Simulation summary

[r2SCAN] Mg4Rh3PtGa (I4mm): formation energy from the elements = -0.7 eV/atom
[vdW-DF-cx] CaIn2O2Cl4 (C2/m): formation energy from the elements = -1.8 eV/atom
[r²SCAN+rVV10] Ba3(O2)2I2 (C2/c): formation energy from the elements = -2.1 eV/atom
[r2SCAN] Na7Lu8PdS16 (Cm): formation energy from the elements = -2.0 eV/atom
[HSE06+D3] Sb2Te5O16F8 (P-1): formation energy from the elements = -1.3 eV/atom
[r²SCAN+rVV10] TbBeCl5 (C2/c): formation energy from the elements = -2.2 eV/atom
[r²SCAN+rVV10] Tl3AlF6 (I4/m): formation energy from the elements = -2.7 eV/atom
[r²SCAN+rVV10] KCaPO4 (P3m1): formation energy from the elements = -2.9 eV/atom
[r2SCAN] YPt2Si2 (P4/nmm): formation energy from the elements = -1.2 eV/atom
[r2SCAN] NiCu3Al7 (R3m): formation energy from the elements = -0.3 eV/atom
[r2SCAN] SmOsSi3 (I4mm): formation energy from the elements = -0.7 eV/atom
[r2SCAN] TbMgRh (P-62m): formation energy from the elements = -0.7 eV/atom